When Ge on Ga's site next to In on Ga's site in beta-Ga2O3 (space group C2/m) (charge +1, on the Ga site with 4 O at 1.84 to 1.87 Å and the Ga site with 6 O at 1.94 to 2.07 Å, atom: In with 6 O at 2.08 to 2.19 Å, part of the defect) is calculated with DFT (r2SCAN), the ground-state Bader charge of In is 1.98 e. We ran r²SCAN on r²SCAN+rVV10 geometries on a surface In atom (bonded to 4 O, and to O of the adsorbate; 0.9 Å below the adsorbate-free surface's top heavy atom) beside adsorbed atomic O on bare (111) surface of cubic bixbyite In2O3 (at a coverage of 0.56/nm²) (remark: a bond of the surface opens) and found that its Bader charge on In in the ground state is 1.86 e and its In Bader charge (core-hole state, incl. hole charge) is 2.29 e. We ran DFT (r2SCAN) on a P_In-P_In pair in indium phosphide (InP) (charge -2, atom: In with 4 P at 2.51 to 2.60 Å, 4.1 Å from the defect) and found that its ground-state Bader charge of In is 0.78 e and its change in In Bader charge relative to the perfect crystal is -0.04 e. We ran DFT (r2SCAN) on a N_Ge-In_Ge pair in Ge (at the measured lattice, charge 0, atom: In with 1 N at 2.34 Å and 3 Ge at 2.60 to 2.61 Å, part of the defect) and found that its ground-state Bader charge of In is 0.65 e. We ran r²SCAN on r²SCAN+rVV10 geometries on an In atom (bonded to 3 C, and to N of the surface) of intact adsorbed InMe3 on (NH2 + H)/AlN(10-10) (one Al-NH2 bond per top Al, one N-H bond per top N) (at a coverage of 1.08/nm²) and found that its Bader charge on In in the ground state is 1.25 e, its In Bader charge (core-hole state, incl. hole charge) is 1.61 e and its ΔN_Bader of the adsorbate (core-hole state minus ground state, overestimates charge transfer) is 0.16.